Simulation summary

compound	theory	remark	ΔH(298 K) of reaction [eV]
reaction MoOCl4(g) + 3 SiH4(g) → Mo(s) + 2 SiCl2(g) + SiH3OH(g) + 4 H2(g)	ωB97M-V with measured sublimation enthalpies	this method missed its lab check	-2.27
RuO$_4$ (g) + 8 N$_2$H$_4$ (g) = Ru (s) + 12 H$_2$ (g) + 8 N$_2$ (g) + 4 H$_2$O (g)	ωB97M-V with measured sublimation enthalpies	this method missed its lab check	-15.79